{"compound": "Pt₅Cu(110) surface", "space_group": "C2/m, no. 12", "system": "film 10.7 angstroms in thickness", "method": "r2SCAN+SOC", "remark": "doubtful: it includes the strain energy of another functional's geometry", "surface energy γ [J/m2]": 1.9}
{"compound": "MgCd₃Zn₂O₆", "space_group": "Cm, no. 8", "system": "Ni(Zn) defect (site 1 of 2), 1 in every 4 substituted", "method": "r²SCAN", "total magnetic moment per cell [Bohr magnetons]": 2.042, "largest atomic spin magnetic moment [Bohr magnetons]": 1.634}
{"compound": "BaVF₆", "space_group": "R3̄m, no. 166", "system": "In(V) defect, 12.5% In-doped", "method": "r²SCAN", "total magnetic moment per cell [Bohr magnetons]": 6, "largest atomic spin magnetic moment [Bohr magnetons]": 0.733}
{"compound": "InGaSSe", "space_group": "C2/m, no. 12", "method": "DD-PBE0", "computed widest gap in the density of states around EF [eV]": 1.724, "computed HOMO-LUMO energy gap ΔEHL [eV]": 1.724}
{"compound": "Sc₃Fe₈Ga", "space_group": "R3m, no. 160", "system": "Pt(Fe) defect (site 2 of 4), 12.5% Pt-doped", "method": "PBEsol", "lattice parameter a [Å]": 4.799, "lattice parameter c [Å]": 24.38, "⟨d⟩ from the doped site to its 6 NNs [Å]": 2.548, "relative change in mean atomic volume [%]": 3.982}
{"compound": "YbMgGe", "space_group": "Pnma, no. 62", "method": "PBEsol", "DOS within ~0.4 eV of EF [states/eV per atom]": 4.831}
{"compound": "Au₄In₃Sn₃Sb₂", "space_group": "Cm, no. 8", "system": "Sn(In)[0] defect (site 3 of 3), 36-atom host supercell, chemical potentials taken from the elemental phases", "method": "PET-MAD-S 1.6 (machine-learned potential)", "remark": "doubtful", "formation energy [eV]": 0.4}
{"compound": "Pd₄Cu", "space_group": "I4/mmm, no. 139", "system": "Ni(Cu) defect, 1 in every 5 substituted", "method": "HSE06", "remark": "doubtful", "DOS within ~0.4 eV of EF [states/eV per atom]": 0.568}
{"compound": "InAlGa3BP6", "space_group": "Cm", "method": "HSEsol", "remark": "doubtful: it includes the strain energy of another functional's geometry", "energy of mixing ΔE_mix (reference states: InGa₄BP₆ and InAl₄BP₆, both in space group Cm) [meV per atom]": -0.422}
{"compound": "Sn4Ge6S2Te5Se3", "space_group": "Pm", "method": "PBEsol", "average volume per atom [Å3/atom]": 25}
{"compound": "Ba₂ZrTiO₆", "space_group": "P4mm, no. 99", "system": "Bi(Zr) defect, 1 in every 4 substituted", "method": "r²SCAN", "lattice parameter a [Å]": 5.789, "lattice parameter c [Å]": 4.239, "⟨d⟩ from the doped site to its 6 NNs [Å]": 2.194, "relative change in mean atomic volume [%]": 1.834}
{"compound": "tetragonal SrCuO₂", "system": "N(O) defect, 1 in every 16 substituted", "method": "PBEsol", "DOS within ~0.4 eV of EF [states/eV per atom]": 0.336}
{"compound": "ScPt₇", "space_group": "Fm3̄m, no. 225", "method": "PBEsol", "DOS within ~0.4 eV of EF [states/eV per atom]": 0.938}
{"compound": "La₃PdSn₃Ge₂", "space_group": "P6̄2m, no. 189", "method": "r²SCAN", "formation energy per atom [eV per atom]": -0.8}
{"compound": "Sn₃Ge₅Se₅Te₃", "space_group": "Pm, no. 6", "system": "V(Sn)[0] defect (next to 3 Se), 32-atom simulation cell", "method": "rVV10", "computed widest gap in the density of states around EF [eV]": 0.647, "computed HOMO-LUMO energy gap ΔEHL [eV]": 0.000}
{"compound": "Nb₃Cr₃C", "space_group": "Fd3̄m, no. 227", "system": "W(Cr) defect (6-fold site), 1 in every 12 substituted", "method": "optB88-vdW", "remark": "doubtful: it includes the strain energy of another functional's geometry", "substitutional energy [eV]": 0.0}
{"compound": "Ba4Zn2As2BiSb", "space_group": "Pm", "method": "r²SCAN", "average volume per atom [Å3/atom]": 36}
{"compound": "Cr₂Co", "space_group": "I4/mmm, no. 139", "system": "Mn(Co) defect, 1 in every 9 substituted", "method": "v2-sregTM", "remark": "doubtful", "total magnetic moment per cell [Bohr magnetons]": 2.387}
{"compound": "Ta2IrAl3", "space_group": "P63/mmc", "system": "(10-10) surface, 4.4 Å film", "method": "r²SCAN", "computed E_gap [eV]": 0.0}
{"compound": "SrAu₂SiSe₄(010) surface", "space_group": "I222, no. 23", "system": "film 15.4 angstroms in thickness", "method": "r²SCAN", "CBM depth below vacuum [eV]": 3.8}
{"compound": "Ti₄C₃S", "space_group": "P6₃/mmc, no. 194", "system": "F(C) defect (site 2 of 2), 16.7% F-doped", "method": "WC", "DOS within ~0.4 eV of EF [states/eV per atom]": 0.433}
{"compound": "BaRhF₆", "space_group": "R3̄m, no. 166", "system": "S(F) defect, 1 in every 18 substituted", "method": "HSE06", "DOS within ~0.4 eV of EF [states/eV per atom]": 0.003, "total magnetic moment per cell [Bohr magnetons]": 2, "largest atomic spin magnetic moment [Bohr magnetons]": 0.678}
{"compound": "Ti2GeO6", "space_group": "P42/mnm", "method": "HSE06", "formation energy per atom [eV per atom]": -2.7}
{"compound": "Sc₄Ga₂O", "space_group": "I4/mmm, no. 139", "method": "SevenNet-l3i5 (machine-learned potential)", "formation energy per atom [eV per atom]": -1.2}